DFT results

Task: estimate the hybrid DFT (HSE06) result for SrAg2SnS3Se (P2) (remark: doubtful: it includes the strain energy of another functional's geometry).
Answer: energy relative to the P1 order -0.046 meV/atom

Q: What does DFT-LDA give for Se3S (C2) (C2-type order, 0% pairs of dissimilar atoms) (remark: doubtful: it includes the strain energy of another functional's geometry)?
A: The energy relative to the P1 order is -10.74 meV/atom.

Task: estimate the r²SCAN+D3(BJ) result for Y2CBrCl (Cm) (ordered R3m structure).
Answer: energy relative to the P1 order 1.295 meV/atom

Q: What does DFT (r2SCAN) give for Cs2H2SSe (P-1) (P-1-type order, 100% pairs of dissimilar atoms) (remark: doubtful: this method may have relaxed the cell to another structure than the given one)?
A: The energy relative to the P1 order is -1.166 meV/atom.

Q: What does TPSSh give for LiAgHgSnS3Te (Cc) (remark: doubtful: it includes the strain energy of another functional's geometry)?
A: The energy relative to the P1 order is 63.48 meV/atom.

Task: estimate the OFR2 result for ordered CdSn0.5Ge0.5P1.5As0.5 (Cm) (remark: doubtful: it includes the strain energy of another functional's geometry).
Answer: energy relative to the P1 order 39.67 meV/atom

Task: estimate the r²SCAN+D3(BJ) result for ordered AuN2Te0.5Se0.5 (P-1) (P-1-type order, 100% pairs of dissimilar atoms).
Answer: energy relative to the P1 order 1.972 meV/atom

Q: What does SCAN give for MgGaAlS3Se (Cm) (remark: doubtful: it includes the strain energy of another functional's geometry)?
A: The energy relative to the P1 order is 17.23 meV/atom.

Q: What does DFT (PBEsol) give for Cd2SnSe3S (Cc)?
A: The energy relative to the P1 order is 70.14 meV/atom.

Task: estimate the vdW-DF3-opt2 result for SrAg2GeS3Se (P2_1) (remark: doubtful: it includes the strain energy of another functional's geometry).
Answer: energy relative to the P1 order -0.487 meV/atom

Task: estimate the DFT (r2SCAN) result for Ag2ZnAsSeS3 (Cm) (Cm-type order, 50% pairs of dissimilar atoms).
Answer: energy relative to the P1 order -25.22 meV/atom